- one Sn atom filling a single Zr vacancy 4.3 Å beneath the Si-terminated (021) facet of ZrSi₂, axis convention c < a < b: RPBE on rescaled rev-vdW-DF2 geometries (remark: the same calculation in rev-vdW-DF2 missed its lab check on pure metals) substitution energy (Sn taken from solid α-Sn, Zr returned to solid Zr) 5.11 eV
- Au atom occupying an Ta site in amorphous TaB₂, average over sites: r2SCAN (remark: not checked against measurements; a learned potential made the glass) substitution energy (against bulk Au and bulk Ta) 3.43 eV
- H_Mo defect 1.7 Å beneath the Si-terminated hexagonal MoSi₂(101̄1) surface, H sitting off-center within the vacancy, E_f of the vacancy included: rev-vdW-DF2 (remark: this method missed its lab check on pure metals; metastable, as the impurity lies lower away from the site) substitution energy (H taken from gaseous ½ H2, Mo returned to solid Mo) 2.36 eV, segregation energy (from the like site 4.6 Å deep, negative if this site is favored) -1.08 eV
- Pd_Al in CuAl₂(001) (θ phase, Al termination, depth 4.7 Å): RPBE on rescaled rev-vdW-DF2 geometries (remark: the same calculation in rev-vdW-DF2 missed its lab check on pure metals) substitution energy (Pd taken from solid Pd, Al returned to solid Al) -0.82 eV